DFT (r2SCAN) predicts that GeO2 [C2/m] has a net moment of 0.00 μB/atom.
r2SCAN+rVV10 predicts that Zr5ZnSb2 [I4/mcm] has a net moment of 0.00 μB/atom.
DFT (r2SCAN) gives trigonal MgBe2(PO4)2 [#147] a net moment of 0.00 μB/atom.
r2SCAN+rVV10 gives TaSbN2 [R-3m] a net moment of 0.00 μB/atom.
DFT (r2SCAN) gives monoclinic Ca4Zr3W4C8 [#12] (remark: the magnetic order is undecided) a net moment of 0.12 μB/atom.
DFT (r2SCAN) predicts that wolframite-type MgMoO4 [P2/c] has a net moment of 0.00 μB/atom.
DFT (r2SCAN) predicts that tetragonal Mn3Al3Ge [#129] (remark: the magnetic order is undecided) has a net moment of 0.00 μB/atom.
DFT (r2SCAN) gives tetragonal Nd2PdO4 [#139] (remark: 4f moments left out) a net moment of 0.00 μB/atom.